Simulation summary

With r2SCAN, we obtain for Mg4AgIn7 (C2/m) a width of the hyperbolic region of 0.00 eV and an average interband dielectric loss factor ε″ over the 800–2500 nm band of 74.
With r2SCAN, we obtain for IrTa(PO4)3 (P1) a K0 of 64 GPa.
Calculations on Rb3Tb2DyO6 (C2/m) with r2SCAN yield a NN Dy–O separation of 2.31 angstrom, a NN Tb–O separation of 2.33 angstrom and a NN Rb–O separation of 2.91 angstrom.
With r²SCAN shifted to the HSE06 gap, we obtain for LiCuV4O12 (C2) a computed blueshift of the absorption onset from the bandgap of 0.18 eV, an E_onset (direct absorption, α = 10/μm) of 2.41 eV, an α_dir(589 nm) of 0.00 per μm and a maximum theoretical PV efficiency for a 0.5-micrometer-thick absorber (direct absorption only) of 15.6 %.
Calculations on Rh3Sn (P63/mmc) with r2SCAN yield a distance between nearest rhodium atoms of 2.73 angstrom and a NN Rh–Sn separation of 2.78 angstrom.
With r²SCAN+rVV10, we obtain for CH4LiN3 (P21/c) an in-plane electron effective mass of 0.74 m_0, an electron DOS mass mde of 0.98 m_0, an effective density of states at the conduction band edge at 300 K of 2.4e+19 cm⁻³, an E_CB2 − E_CB1 of 0.47 eV, a hole mass of 6.9 m_0 and an in-plane hole effective mass of 7.3 m_0.
With r2SCAN, we obtain for Ti2TaNi9 (P4/mmm) a 400–700 nm absorption cross section per volume of a sphere in water in the small-particle limit of 6.9 μm²/μm³ and a 700–1350 nm absorption cross section per volume of a sphere in water in the small-particle limit of 1.7 μm²/μm³.
With r2SCAN, we obtain for Mg3Rh2 (I4/mmm) a plasma energy ħω_p of 5.64 eV, a vF,rms of 7.36 ×10⁵ m/s, an electrical resistivity times electron MFP of 11.7 ×10⁻¹⁶ Ω m², a lowest free-carrier plasma energy of 5.59 eV, a maximum Drude plasma frequency of 5.75 eV and a ρλ along the most favorable axis of 11.6 ×10⁻¹⁶ Ω m².